With HSE, we obtain for H interstitial near the amorphous Al2O3/amorphous InGa3Zn2O8 interface (within amorphous InGa3Zn2O8, 1.5 Å off interface 2, attached to 1 O in charge state q = +1, to 1 Al and 1 Zn in charge state q = -1, electron chemical potential at the VBM of a-InGa3Zn2O8, H2 molecules as reference) (remark: one site in one model; not checked against measurements) a defect formation energy in charge state +1 of -3.26 eV and a defect formation energy in charge state -1 of 4.18 eV. Calculations on an O vacancy near the interface of GeO2 on Ge(001) (4.9 Å into the amorphous GeO2 from interface 2, at a site bonded to 2 Ge, Fermi level at the VBM of Ge, against O2 molecules) with HSE (remark: one site in one model; not checked against measurements) yield a defect formation energy in charge state 0 of 3.36 eV, a defect formation energy in charge state -1 of 4.52 eV and a defect formation energy in charge state -2 of 4.78 eV. Calculations on Mo(C2H4)I3 adsorbed on the Mo (110) facet with RPBE//rev-vdW-DF2 (remark: the same calculation in rev-vdW-DF2 missed its lab check; some starts fell apart, so it may be short-lived) yield an energy of formation from Mo(s), CH4(g), HI(g) and H2(g) of -2.78 eV. Calculations on Ru(MeCp) adsorbed on Ru(0001) with RPBE//rev-vdW-DF2 (remark: the same calculation in rev-vdW-DF2 missed its lab check) yield a ΔEf (vs. Ru(s), CH4(g), H2(g)) of 6.84 eV. With optB88-vdW//rev-vdW-DF2, we obtain for cyclo[CH2CH2CH2CH2CH2CH](ads) on Rh(111) (remark: the same calculation in rev-vdW-DF2 missed its lab check) a formation energy with CH4(g) and H2(g) as reference states of 3.59 eV. With optB88-vdW//rev-vdW-DF2, we obtain for PH adsorbed on Cu(111) (remark: the same calculation in rev-vdW-DF2 missed its lab check) a formation energy with PH3(g) and H2(g) as reference states of -0.53 eV. With r²SCAN, we obtain for F on O's site in amorphous In-Ga-Zn oxide (In:Ga:Zn = 10:1:1) (at an O site originally bonded to Ga at 1.87 Å, In at 2.19 Å, In at 2.31 Å, Fermi level at the conduction band minimum, against ½F2 and ½O2) (remark: a learned potential made the glass; not checked against measurements; one site in one model; in a larger cell the conduction band may take its electrons; includes a lasting rearrangement of the glass) a formation energy in charge state -1 of 1.59 eV. Calculations on AlH2(N(CH3)3) surface species on Al-terminated RuAl(100) with r2SCAN+rVV10//rev-vdW-DF2 (remark: the same calculation in rev-vdW-DF2 missed its lab check) yield an energy of formation from Al(s), CH4(g), NH3(g) and H2(g) of 1.49 eV.